Calculated properties

DFT-HSE06 run on Al7BN8 (Cm), Li on Al's site, an ordered alloy, on the 4b site with 4 N neighbours at a mean 1.90 Å (remark: this charge state isn't settled) finished: distance from the Li atom to its nearest neighbour, N (charge +2) = 1.82 Å, displacement of the Li atom from the lattice site (charge +2) = 0.31 Å, distance from the Li atom to its nearest neighbour, N (charge +1) = 1.85 Å, displacement of the Li atom from the lattice site (charge +1) = 0.25 Å, distance from the Li atom to its nearest neighbour, N (charge -2) = 1.94 Å, displacement of the Li atom from the lattice site (charge -2) = 0.09 Å